Computed values

## Zn3S2Te in I-4m2, uniaxial ε_[001] = -1.5%, ε⊥ = 0
DFT-PBEsol results
energy relative to the unstrained structure: 1.583 meV atom⁻¹
uniaxial stress (tension positive): -1.348 GPa

## Cd2SnO4 in Pbam, [001] axis strained uniaxially by +1.5%
PET-MAD-S 1.6+D3(BJ) (machine-learned potential) results
energy relative to the unstrained structure: 1.803 meV atom⁻¹
uniaxial stress (tension positive): 3.059 GPa